Co on Si sites of the (131) twin boundary in the C54 polymorph of TiSi2, coverage of 2.74 solute atoms per nm², with c the longest axis and a the shortest by LAK + Landauer transport (remark: the same calculation in r2SCAN missed its lab check on pure metals' clean boundaries; may not be converged) -> impurity-induced excess boundary resistance (resistance × area) 0.1 fΩ m², Sharvin-corrected specific resistance 2.01 fΩ m², mean reflection coefficient for electrons 55.8 %, area-normalised Landauer conductance, G/A 0.2776 ×10¹⁵ S/m²
O_i near the a-Al2O3/bixbyite In2O3(001) interface, 7.5 Å into the bixbyite In2O3 from interface 1, bonded to 1 In + 2 O at charge +2, bonded to 4 In at charge -2, Fermi level at the VBM of bixbyite In2O3, against O2 molecules by HISS (remark: one site in one model; the defect moves or rebonds away from this site; its depth differs with its charge; not checked against measurements) -> defect formation energy E_f for q = -1 5.12 eV, defect formation energy E_f for q = -2 7.53 eV
Mn diffusion along the coincidence interface of Cu(111) with N-terminated WC-type TaN(0001), matched at 4:3 surface cells, rotated by 30°, TaN strained by -0.6% and -0.6% by RPBE (remark: the same calculation in r2SCAN missed its lab check; an idealized interface) -> ΔE_sub of Mn relative to the most stable Mn state there 0.00 eV, energy of the Mn–vacancy pair on the Cu lattice sites above the Mn ground-state configuration there 0.18 eV
initially clean buckled-dimer Si(100)-p(2×2) with 10.2 Cl atoms added per nm², one impact of a neutral 35 eV Ar atom, normal incidence, aimed 0.1 Å from the highest Si atom, on a line passing 1.85 Å from an Cl 1.0 Å above the top and 0.10 Å from an Si at the top, slab at 0 K, depths below the host's highest atom, negative above it by r2SCAN molecular dynamics (remark: one trajectory, not a mean) -> distance from the impinging particle to its closest neighbor after 1 fs of simulation time 3.67 angstrom, distance from the impinging particle to its closest neighbor after 6 fs of simulation time 3.12 angstrom, distance from the impinging particle to its closest neighbor after 11 fs of simulation time 2.63 angstrom, distance from the impinging particle to its closest neighbor after 16.2 fs of simulation time 2.25 angstrom, distance from the impinging particle to its closest neighbor after 22 fs of simulation time 1.67 angstrom, distance from the impinging particle to its closest neighbor after 26.4 fs of simulation time 1.49 angstrom
Ge(100)-(2×1)-H with singly H-terminated dimer atoms, reaction Ge-H* + GaMe3 → Ge-GaMe2* + CH4 (ligand exchange on a hydrogen-ended surface), lateral cell area of 1.28 nm² by ωB97M-V//r2SCAN+rVV10 (remark: not checked against measurements) -> ΔE‡ (from the adsorbed state) 1.21 eV, apparent activation energy (TS relative to the separated reactants) 0.65 eV, Eb,rev referenced to the adsorbed products 1.89 eV, overall reaction barrier, maximum energy rise from any state to a subsequent state, including product desorption 1.21 eV
β-Si3N4(0001) (F: 6.0 nm⁻², NH: 6.0 nm⁻²), etch step (*N)2SiF2 + FNO(g) → (*N)SiF3 + *N(NO) (FNO breaking the Si-N back bond; once the site has reacted with 1 HF; the site also has a dative bond to *NH2), 1.50 nm² slab model by RPBE//r2SCAN+rVV10 (remark: not checked against measurements) -> adsorption energy E_ads before reaction (negative = exothermic) 0.01 eV, product energy minus the sum of the isolated reactant energies 1.30 eV
zinc-blende indium monophosphide, P-on-In antisite complexed with O at the P position, charge +3, atom: O with 1 P at 1.52 Å, part of the defect by HSE06 ΔSCF on r2SCAN geometries (remark: such values missed their lab check; one k-point can split like atoms by about 0.3 eV) -> O 1s core-level binding energy shift relative to substitutional O on the P site in charge state +1 0.62 eV
gaseous Cu(acac)(NCMe), name: (acetonitrile)(acetylacetonato)copper by G0W0@ωB97X-D3(BJ)//ωB97X-D3(BJ) (remark: not checked against measurements) -> electron binding energy of occupied level 13, numbered downward from the highest with degenerate levels taken together 13.7 eV, electron binding energy of occupied level 14, numbered downward from the highest with degenerate levels taken together 14.3 eV, electron binding energy of occupied level 15, numbered downward from the highest with degenerate levels taken together 15.2 eV, electron binding energy of occupied level 16, numbered downward from the highest with degenerate levels taken together 15.4 eV, electron binding energy of occupied level 17, numbered downward from the highest with degenerate levels taken together 16.0 eV, electron binding energy of occupied level 18, numbered downward from the highest with degenerate levels taken together 16.6 eV
N diffusion along the coincidence interface of Mo(110) with β-Si3N4(0001), matched at 15:2 surface cells, rotated by 19.5°, Si3N4 strained by 3.6% and 1.5% by RPBE (remark: the same calculation in r2SCAN missed its lab check; an idealized interface) -> ΔE_sub of N relative to the most stable N state there 0.99 eV, energy of N in the interstitial position above its ground-state configuration there 0.00 eV
cubic ruthenium monoaluminide (Pm-3m, #221), vacancy-assisted Pd migration, starting from Pd_Al + V_Al, lowest-energy pair with Pd moved to the Ru site by r2SCAN (remark: not checked against measurements; a structure wasn't relaxed in its final electronic state; a lower, disordered structure isn't counted; an upper bound; activation energies built on it missed their lab check) -> migration barrier in all three dimensions 3.35 eV, highest transition-state energy among the impurity hops, referenced to the ground-state impurity–vacancy complex 1.26 eV
In2O3 in the amorphous phase, O atom (bonded to 4 In; 3.38 Å from the defect) at interstitial H (charge +1; as a hydroxyl; nearest metals In at 2.7 Å, In at 2.7 Å, In at 2.7 Å, In at 3.2 Å and In at 3.8 Å) by HSE06 on r2SCAN geometries (remark: such values missed their lab check; a learned potential made the glass; the structure isn't a minimum in HSE06) -> ¹⁷O quadrupolar coupling constant C_Q -1.86 MHz
aqueous etch step in which H3PO4 breaks the Si-O bond of the Ga-silicate cluster Si(OH)3-OGa(OH)2(H2O), 3 extra explicit H2O, [etchant] = 1 M, associative pathway by ωB97M-V/C-PCM//B3LYP-D4 (remark: this method missed its lab check; includes the metal's uptake of water; the metal may hold too few waters; forms with a further bridge, which can be much lower, were left out) -> ΔG_TS1 relative to the sum of the isolated reactants (Si–O bond making, T = 25 °C) 45.6 kJ/mol, ΔG(INT) vs. separated reactants (adduct, 25 °C) 20.7 kJ/mol
non-crystalline Ga-Zn oxide of metal composition Ga:Zn = 1:2, Zn atom (with a share of the trapped electrons; neighbours O at 2.03, 2.16 and 2.42 Å; nearest metal Zn at 2.44 Å; 2.08 Å from the defect) at an O vacancy holding one H (charge -1; as H on metal; the missing O was bonded to 1 Ga and 3 Zn; nearest metals Ga at 1.8 Å, Zn at 2.1 Å, Zn at 2.2 Å, Zn at 2.8 Å and Zn at 3.2 Å) by HSE06 on r2SCAN geometries (remark: such values missed their lab check; a learned potential made the glass; metals trap two of the electrons, and in HSE06 such forms are almost never as stable as charge +1; the sign means little, as η is near 1) -> QCC C_Q for Zn-67 -34.9 MHz, quadrupole asymmetry parameter η 0.98
fluorinated rutile GeO2(110) with 5.6 terminal F/nm² and 5.6 bridging F/nm², plus 7.5 adsorbed HF/nm², A = 1.07 nm² per surface cell by r2SCAN+rVV10 (remark: a rebuilt layer, which a real surface needn't reach; from a provisional projection; sensitive to the slab's thickness) -> mean F-Ge ICOHP for added fluorine bonded to 1 Ge -7.74 eV, average covalent bond order ICOBI between F and Ge for newly added F bonded to 1 Ge 0.66
ferroelectric orthorhombic (Pca2_1) Hf0.5Zr0.5O2(111) sandwiched between short-circuited Rh(111) electrodes, 6 cation planes thick, ordered alloy, fcc Rh strained to fit the film, abrupt single-domain model, polarization counted from cubic fluorite, with 1/2 O removed and 1/2 F added for each outermost cation at its top interface, polarized away from the top interface, at the interface that the polarization points away from by r2SCAN+rVV10 (remark: not checked against measurements) -> areal density of contacts between zirconium in the film and rhodium in the electrode 13.3 per nm², minimum Zr(film)–Rh(electrode) interatomic distance d_min 2.73 angstrom, average length of interfacial contacts between Zr atoms of the film and Rh atoms of the electrode 3.34 angstrom, areal density of contacts between hafnium in the film and rhodium in the electrode 15.5 per nm², minimum Hf(film)–Rh(electrode) interatomic distance d_min 2.90 angstrom, average length of interfacial contacts between Hf atoms of the film and Rh atoms of the electrode 3.43 angstrom
ordered inverse spinel dizinc stannate (P4122, #91), Au interstitial defect by r2SCAN -> QTAIM charge of the Au atom with the defect in the +1 charge state 0.44 e
1T-PtSe2-monolayer-supported Sb3 cluster, most favorable adsorption geometry found, cluster unreacted with the surface by PBEsol (remark: the same calculation in r2SCAN+rVV10 missed its lab check; the intact adatom is only metastable) -> binding energy per atom relative to isolated adatoms (positive = bound) 1.46 eV, E_detach (one atom to an isolated adatom) 2.10 eV
GaN(0001) at 3 F per 4 top-layer Ga, in which 5.7 N atoms per nm² have each been replaced by 3 F, reaction N(surface) + 3/2 F2(g) → 3 F(surface) + 1/2 N2(g), A = 1.05 nm² per surface cell by r2SCAN+rVV10 (remark: not checked against measurements; a rebuilt layer, which a real surface needn't reach; the polar slab has an unscreened field) -> coverage-averaged reaction energy, 0 → this coverage -10.08 eV
α-Al2O3 (R-3c), Hg on Al's site, charge 0, spin 1/2, about C1 symmetry, nucleus: O with 3 Al at 1.82 to 1.94 Å and 1 Hg at 2.08 Å, 3.0 Å from the atom with the most spin by DD-PBE0 on HSE06 geometries (remark: the sign means little, as η is near 1) -> ¹⁷O quadrupole coupling constant -2.92 MHz
a shorted capacitor of tetragonal (P4mm) KNbO3 (001) between TiN(001) electrodes, 16 cation planes thick, ending in NbO2 below and KO above, rock-salt TiN strained to fit the film, started as one domain, polarized away from the top interface by PBEsol with a finer k-mesh on r2SCAN+rVV10 geometries (remark: the same calculation in HSE06 missed its lab check; the electrode is strained by up to 6.0%; sensitive to the k-mesh; carriers spilled into the film in r2SCAN+rVV10, so barriers and fields reflect a pinned band edge, not the interface) -> electron Schottky barrier height with polarization pointing away from the interface -0.32 eV, electron Schottky barrier height with polarization pointing toward the interface -0.25 eV, depth of the valence-band maximum below the electrode Fermi level (P away from the interface) 1.87 eV, hole Schottky barrier height with polarization pointing toward the interface 1.80 eV
gas-phase dissociation Co(CO)2(NO)(SMe2) → Co(CO)2(NO) + Me2S by PBE0-D3(BJ)//ωB97X-D3(BJ) (remark: not checked against measurements) -> ΔE_diss(0 K) 1.17 eV
zinc-blende SiGe, Mn interstitial defect, an ordered alloy, charge 0, spin 3/2, about C3v symmetry, nucleus: Mn with 4 Si at 2.43 to 2.53 Å and 6 Ge at 2.77 to 2.86 Å, part of the defect and with the most spin by HSE06 (remark: transition-metal guests' couplings missed their lab check; the ground state is unsure; the orbital term is left out, and may be large) -> manganese-55 hyperfine tensor eigenvalue closest to zero -125 MHz, ⁵⁵Mn principal hyperfine coupling constant of intermediate magnitude -154 MHz, largest-magnitude principal value of the ⁵⁵Mn hyperfine tensor -154 MHz, core-polarization contribution to the ⁵⁵Mn isotropic hyperfine constant -290 MHz
non-crystalline Ga-Zn oxide of metal composition Ga:Zn = 5:1, Zn atom (neighbours O at 1.96, 1.98, 2.01 and 2.03 Å; nearest metal Zn at 3.06 Å; 2.44 Å from the defect) at interstitial H (charge 0; as unbonded H; nearest metals Zn at 2.4 Å, Ga at 2.6 Å, Ga at 2.7 Å, Ga at 2.7 Å and Ga at 2.8 Å) by r2SCAN (remark: a learned potential made the glass; the isotropic part lacks core polarization; this form is never the stable one in HSE06) -> ⁶⁷Zn isotropic hyperfine parameter A_iso -11.5 MHz, zinc-67 principal hyperfine parameter A of smallest magnitude -11.0 MHz, ⁶⁷Zn hyperfine principal value (intermediate in magnitude) -11.5 MHz, largest-magnitude principal component of the zinc-67 hyperfine interaction -11.9 MHz
bare wurtzite ZnO(10-10), C atom (in C4H12HfN2; bonded to 3 H and N; C-N 1.47 Å; one of 3 alike) of the adsorbed product of the step Hf(NMe2)3* → Hf(NMe2)2* + NMe2* (earlier: Hf(NMe2)4 dissociates at its bond to NMe2), coverage 0.75 per nm² by PBEsol ΔSCF on r2SCAN+rVV10 geometries (remark: not checked against measurements; bonds had lengthened beforehand, which the equation doesn't show; the product may have lower forms) -> core-level C 1s binding-energy shift relative to C bonded to 3 H and N in gaseous Hf(NMe2)4, a mean over 8 such atoms -0.28 eV
a-InGaZnO4 terminated by OH at an areal density of 6.9 nm⁻², band of the C-N stretch of NH bonded to C and Si (mixed with the rock of CH3 bonded to C; Si-N stretch of NH bonded to C and Si; one mode per cell) at the reacting site before the step O-H* + O-SiH2(NHtBu)* → (O)2SiH2* + tBuNH2 (earlier: SiH2(NHtBu)2 binds at O-H and loses NHtBu as tBuNH2), A_cell = 1.2 nm² by r2SCAN+rVV10 (remark: not checked against measurements; one small patch, and a learned potential made the glass) -> infrared intensity per cell for polarization perpendicular to the surface 7.8 km/mol
(100) surface of aluminum, initially bare, with 12.6 chlorine atoms added per square nanometer, recoil ejection of AlCl from the surface, kick along the outward normal to the group fragment of 1 Al and 1 Cl as a whole with ligands that it shared with its neighbours, which has 4 Al-Al and 1 Cl-Al bonds to the surface and whose Al lies 3.74 Å below the highest atom, 1.27 nm² cell at 0 K by r2SCAN+rVV10 on r2SCAN geometries (remark: the same calculation in r2SCAN missed its lab check on differences between elements' cohesive energies) -> frozen-atom removal energy (to take neutral fragment of 1 Al and 1 Cl far away with every atom frozen) 4.09 eV
pristine Ta(110), surface Ta atom (bonded to H and 10 Ta, and to C and O of the adsorbate; 0.1 Å above the adsorbate-free surface's top heavy atom) beside reacted AlMe2(OiPr) (split into C5H12AlO (on Ta) and H (on Ta)), surface coverage 0.81 nm⁻² by r2SCAN ΔSCF on r2SCAN+rVV10 geometries (remark: its lab check passed, but had no case like this; other products may be lower) -> Ta 4f7/2 binding energy (referenced to the Fermi level, calibrated to one measured line) 22.34 eV, EB(Ta 4f7/2) − EB(substrate Ta 4f7/2) 0.78 eV, initial-state component of the Ta 4f7/2 binding energy shift with respect to the substrate line 0.88 eV, final-state relaxation term in BE(Ta 4f7/2) − BE(substrate Ta 4f7/2) -0.10 eV
amorphous phase of In-Ga-Zn-O with 2:1:3 cation stoichiometry, Zn atom (neighbours O at 1.88, 1.93 and 2.03 Å; H at 1.66 Å; nearest metal Zn at 2.66 Å; 1.66 Å from the defect) at interstitial H (charge -1; as H on metal; nearest metals Zn at 1.7 Å, Zn at 1.8 Å, Zn at 1.9 Å, Ga at 3.5 Å and In at 3.5 Å) by r2SCAN ΔSCF (remark: not checked against measurements; a learned potential made the glass; usually not the lowest form at this charge; includes a lasting rearrangement of the glass; without the cell's charged background, about 0.2 eV higher per unit of positive charge) -> Zn 2p core-level shift (CLS) from the mean Zn binding energy in the pristine film -0.32 eV
zircon-type ZrSiO4, W at the Zr position by G0W0@r2SCAN + r2SCAN relaxation energies (remark: spin-orbit coupling matters here, and is left out; less sure for a partly filled d or f shell; the host's gap may be too narrow; not converged with the cell's size; not checked against measurements) -> (2+/1+) thermodynamic transition level above the valence band edge 2.85 eV
amorphous phase of In-Ga-Zn-O with 1:4:1 cation stoichiometry, O atom (neighbours Zn at 1.93 Å (which has 5 O), Zn at 1.95 Å (4 O), Ga at 2.05 Å (5 O), In at 2.47 Å (4 O); 3.47 Å from the defect) at an O vacancy (charge 0; the missing O was bonded to 1 In, 1 Ga and 1 Zn; nearest metals Ga at 1.5 Å, In at 1.8 Å, Zn at 2.5 Å, Ga at 3.3 Å and Ga at 3.5 Å) by LAK ΔSCF on r2SCAN geometries (remark: not checked against measurements; a learned potential made the glass) -> O 1s core-level shift (CLS) from the mean O binding energy in the pristine film -0.79 eV
MgSiO3 glass, one He atom, at one cell's bottleneck, in a ring of 3 Mg, 3 Si and 6 O atoms, centred 1.73 Å from the nearest atom of the undisturbed glass, closest contact He to Mg 1.93 Å by PBE0-D3(BJ) on r2SCAN+rVV10 geometries (remark: not checked against measurements; a learned potential made the glass) -> overall permeation barrier along the optimal minimum-energy path (MEP) through the glass, referenced to the isolated gas species 1.08 eV, overall diffusion barrier along the optimal minimum-energy path (MEP) through the glass, referenced to the lowest-energy site 1.13 eV
HfO2 (polar orthorhombic Pca2₁) doped with Sc on 6.25% of the cation sublattice and charge-balanced by vacancies on 1.56% of O sites, biaxially strained (-3%) (111) film, single Hf30Sc2O63 SQS, coherent polarization reversal, O-crossing path through Pbcm (cation planes traversed) by r2SCAN+rVV10 -> transition-state volume per cation 31.48 Å³, calculated band gap (at the transition state) 3.5 eV